DFT results

Crystal  Space group  Theory  Result
Ba₄SeS₇  P1  LDA  mean distance from S to its nearest neighbour 2.139 Å
Hf₂AlRbSO₅  Pmmm  PBE  mean distance from S to its nearest neighbour 2.333 Å
TaYSe₂S₄  Pm  r2SCAN+D3(BJ)  mean distance from S to its nearest neighbour 2.204 Å; mean distance from Se to its nearest neighbour 2.482 Å
YTaSe3S3  Pm  r2SCAN+D3(BJ)  mean distance from S to its nearest neighbour 2.392 Å; mean distance from Se to its nearest neighbour 2.343 Å
Na₄SeS₅  Cm  r2SCAN  mean distance from S to its nearest neighbour 2.150 Å; mean distance from Se to its nearest neighbour 2.242 Å
Li₂CS₃  C2/c  PBEsol  mean distance from S to its nearest neighbour 1.712 Å
ThS₃  P2₁/m  r2SCAN+D3(BJ)  mean distance from S to its nearest neighbour 2.348 Å
NbLaPb₂S₅O  Pmm2  PBEsol  mean distance from S to its nearest neighbour 2.483 Å
sodium orthothioborate  C2/c  r2SCAN  mean distance from S to its nearest neighbour 1.840 Å
Ag₂P₂TeS₅  Cm  PBE  mean distance from S to its nearest neighbour 2.062 Å; mean distance from Te to its nearest neighbour 2.466 Å